DFT results

vacuum-separated Hf0.5Zr0.5O2 (100) slab containing 6 cation planes and constructed from the non-centrosymmetric orthorhombic structure (space group Pca2_1), Ps along c, interleaved Hf and Zr atomic layers, nothing adsorbed
functional: r2SCAN+rVV10
remark: not checked against measurements
average M–O_2c bond length on the positive polar face: 2.02 angstrom
average Bader charge on O atoms bonded to 2 cations at the positively polarized surface: -1.27 e
average M–O_3c bond length on the positive polar face: 2.08 angstrom
average Bader charge on O atoms bonded to 3 cations at the positively polarized surface: -1.31 e
average M–O_4c bond length on the positive polar face: 2.23 angstrom
average Bader charge on O atoms bonded to 4 cations at the positively polarized surface: -1.34 e

brookite TiO2(111) (Pbca, free-standing slab, 5 cation layers), pristine surface, indexed using lattice parameters 9.2, 5.4 and 5.1 Å
functional: r2SCAN+rVV10
remark: not checked against measurements
average metal–oxygen bond distance for surface O bonded to 2 cations: 1.83 angstrom
mean Bader charge of 2-coordinate oxygen at the surface: -1.06 e
average metal–oxygen bond distance for surface O bonded to 3 cations: 1.97 angstrom
mean Bader charge of 3-coordinate oxygen at the surface: -1.19 e

slab model of the tetragonal HfO2 (110) surface (P42/nmc, free-standing, 8 cation layers), pristine surface, indexed using lattice parameters 3.6, 3.6 and 5.2 Å
functional: r2SCAN+rVV10
remark: not checked against measurements; it may have no barrier to the lower form; only metastable
average metal–oxygen bond distance for surface O bonded to 2 cations: 2.03 angstrom
mean Bader charge of 2-coordinate oxygen at the surface: -1.27 e
average metal–oxygen bond distance for surface O bonded to 3 cations: 2.09 angstrom
mean Bader charge of 3-coordinate oxygen at the surface: -1.32 e
average metal–oxygen bond distance for surface O bonded to 4 cations: 2.24 angstrom
mean Bader charge of 4-coordinate oxygen at the surface: -1.34 e

vacuum-separated ZrO2 (100) slab containing 4 cation planes and constructed from the non-centrosymmetric orthorhombic structure (space group Pca2_1), bulk polarization along c, pristine surfaces
functional: r2SCAN+rVV10
remark: not checked against measurements; it may have no barrier to the lower form; only metastable
mean cation–O bond length for 2-coordinate O on the lower-vacuum-level side: 2.03 angstrom
average Bader charge of O bonded to 2 cations at the surface with the lower vacuum level: -1.27 e
mean cation–O bond length for 3-coordinate O on the lower-vacuum-level side: 2.09 angstrom
average Bader charge of O bonded to 3 cations at the surface with the lower vacuum level: -1.32 e
mean cation–O bond length for 4-coordinate O on the lower-vacuum-level side: 2.25 angstrom
average Bader charge of O bonded to 4 cations at the surface with the lower vacuum level: -1.35 e